P_S (site 2 of 2) in trigonal Ga3Se2S [P3m1, trigonal] (1 of 6 replaced) was studied in HSE06+D3(BJ), where its theoretical widest gap in the density of states around EF equals 1.356 eV, its theoretical HOMO-LUMO gap equals 0.000 eV and its maximum site-projected spin moment equals 0.228 μ_B.
Within DFT (r2SCAN), Mo_W in hexagonal W2Cr2CN3 [P-6m2, hexagonal] (5.56% Mo doping) is found to have a density of states within about 0.4 eV of the Fermi energy of 0.552 states/eV per atom.
The (11-20) surface of SrZn2F6 [P-31m] (5.3 Å film) was studied in DFT (r2SCAN), where its surface energy equals 0.53 J m-2.
A two-dimensional structure of monoclinic LiAlP2S6 [C2/c, monoclinic] (2L) was studied in HSE06+D3, where its mean distance to the closest neighbouring atom equals 2.112 Å, its separation of the outermost nuclei along the surface normal equals 8.940 Å and its average spacing between neighboring layers equals 5.980 Å.
In4Hf2SnO12 [P1] was studied in MVS, where its median optical transition energy E_med equals 9.604 eV.
Within hybrid DFT (HSE06), a (010) slab of orthorhombic ScTiGe4 [Amm2, orthorhombic] (3.7 Å thick) (remark: doubtful: it includes the strain energy of another functional's geometry) is found to have a surface energy of 1.36 J m-2.
The (10-11) surface of YTi6Sn4 [R-3m] (14.5 Å film) was studied in hybrid DFT (HSE06), where its workfunction equals 3.77 eV.
Within PET-OMAD-S (machine-learned potential), Zr_W in rhombohedral HfNb3WC5 [R3m, rhombohedral] (1 of 4 replaced) is found to have an energy of substitution of -2.59 eV.
Within hybrid DFT (HSE06), the (001) surface of V2Al3 [P4132] (11.6 Å film) is found to have a workfunction of 4.23 eV.
Within MS-PBEl, neutral Sb_Ca in tetragonal Ca2RhNi3Sb4 [P-4m2, tetragonal] (periodic cell with 30 atoms) is found to have a density of states within about 0.4 eV of the Fermi energy of 0.545 states/eV per atom.
Neutral V_Sc in rhombohedral ScBiO3 [R-3, rhombohedral] (periodic cell with 30 atoms) was studied in DFT (r2SCAN), where its avg. 1NN radial relaxation around the defect (+ outward, − inward) equals 0.367 Å and its maximum host-atom displacement Δr_max equals 0.595 Å.
tetragonal CaZn4Si3 [P4/mmm, tetragonal] was studied in HSE12s, where its density of states within about 0.4 eV of the Fermi energy equals 0.149 states/eV per atom, its shear modulus (VRH average) equals 42.29 GPa, its Young's modulus (Voigt–Reuss–Hill average) equals 106.4 GPa, its single-crystal elastic constant C11 equals 117.6 GPa, its single-crystal elastic constant C12 equals 48.96 GPa and its single-crystal elastic constant C13 equals 48.19 GPa.
As_O (site 3 of 5) in triclinic K2MgH4Cr2O10 [P-1, triclinic] (1 of 20 replaced) was studied in hybrid DFT (HSE06) (remark: doubtful: it includes the strain energy of another functional's geometry), where its energy of substitution equals 5.29 eV.
Within HSEsol, rhombohedral Ta6NbCo6 [R-3m, rhombohedral] is found to have a theoretical energy gap of 0.00 eV.
Within DFT (r2SCAN), Nb_Ni in hexagonal BaNiO3 [P63mc, hexagonal] (1 of 6 replaced) is found to have a theoretical widest gap in the density of states around EF of 0.984 eV and a theoretical HOMO-LUMO gap of 0.000 eV.
The (100) surface of NaAg2Cl3 [I4/mmm] (7.8 Å film) was studied in AM05 (remark: doubtful: it includes the strain energy of another functional's geometry), where its surface energy equals 0.32 J m-2.